Computed values

Task: estimate the rMS-RPBEl result for Zr2GaC (R3m).
Answer: energy of formation -0.79 eV per atom

Task: estimate the LDA result for Nb2AgC (P6_3/mmc).
Answer: energy of formation -0.31 eV per atom